With r2SCAN meta-GGA, we obtain for CoAlGe (P4/nmm) (+2% biaxial strain in the (110) plane, other dimensions held) a density of states within about 0.2 eV of the Fermi level of 0.340 states/eV per atom, a spin polarisation near the Fermi level of 14.48 %, a largest spin moment on one atom of 0.705 μB, an energy relative to the unstrained cell of 11.46 meV/atom and a mean in-plane stress, positive in tension of 6.169 GPa.

Calculations on VPd2Ag (P4/mmm) with GGA-PBEsol yield a bulk modulus of 178 GPa.

With PET-MAD-S 1.6 (machine-learned potential), we obtain for InGaAlSb3 (Cmc21) an elastic Debye temperature of 233.4 K.

With r2SCAN meta-GGA, we obtain for Pb2HfSe4 (I4/mmm) an energy of formation of -0.80 eV/atom.

With r2SCAN meta-GGA, we obtain for MoNi5 (Cmmm) (P = 4 GPa) a lattice constant a of 3.547 Å, a lattice constant b of 10.48 Å, a lattice constant c of 3.558 Å, a density of 9.777 g/cm³, a mean distance to the nearest neighbour of 2.470 Å and a shortest distance from Mo to its first shell of neighbours of 2.472 Å.

With r2SCAN meta-GGA, we obtain for Mo3Rh (Pm-3n) (same cell size and shape as Nb3Rh) a density of states within about 0.2 eV of the Fermi level of 1.419 states/eV per atom.

With CHGNet 0.3.0 (machine-learned potential), we obtain for Ni4Au (R-3m) a volume of 12.6 Å³/atom.

With r²SCAN+SOC, we obtain for Ba4In3Ga3Si2 (Imm2) a volume of 30.7 Å³/atom.

With r²SCAN+D3(BJ)-ATM, we obtain for CdGa4As4Te (R3m) (remark: doubtful: the gap is so narrow that the bands may be crossed or inverted) a computed smallest direct gap of 0.095 eV.

Calculations on rock-salt SrO (Fm-3m) with PET-OMAD-S (machine-learned potential) yield a bulk modulus of 88 GPa. When it is measured, the bulk modulus is 89.28 GPa (298 K, isothermal).

With GLLB-SC, we obtain for KTlSeS (Ima2) a computed smallest direct gap of 2.494 eV.

With GGA-PBEsol, we obtain for YPdAl2 (Cmcm) an elastic Debye temperature of 381.9 K.

Calculations on Y2Ir2Cu (Immm) with MACE-MPA-0 (machine-learned potential) yield an energy of formation of -0.67 eV/atom.

With r²SCAN+SOC, we obtain for Ag4Zn2SnGeS8 (P1) a volume of 22.3 Å³/atom.

With r2SCAN meta-GGA, we obtain for ruthenium aluminide (Amm2) a density of 6.951 g/cm³, a mean distance to the nearest neighbour of 2.451 Å, a lattice constant a of 3.050 Å, a lattice constant b of 9.235 Å, a lattice constant c of 6.517 Å and a mean distance from the Ru site to its first shell of neighbours of 2.743 Å. When RuAl (B2, Pm-3m) is measured, the density is 7.95 g/cm³.

Calculations on CoPt2Al4 (R-3m) (+1.2% equibiaxial strain in (0001)) with r2SCAN meta-GGA yield a volume of 14.8 Å³/atom.